Formula; Theory; Remark; Ideal work of separation [J m-2]
VTc(110) [Pm3̄m]/HfO₂(110) [Pca2₁]; r2SCAN+rVV10; this method failed a lab check: work of separation; 2.60